formula & symmetry & functional & remark & net magnetic moment μ [μ_B/atom] \\
\hline
AlLiO$_6$V$_4$ & #162 & r2SCAN+U & - & 0.00 \\
K2Cu3CoO6 & R-3m & r²SCAN & the magnetic order is undecided & 0.17 \\